DFT results

Formula, System, Theory, Remark, C_Q(⁷¹Ga) [MHz]
"a-InGaZnO4 (low density, 5.24 g/cc)", "Ga atom (bonded to 4 O at 1.81 to 1.88 Å), defect-free, quenched sample 8", HSE06 on r2SCAN geometries, such values missed their lab check; a learned potential made the glass, 16.7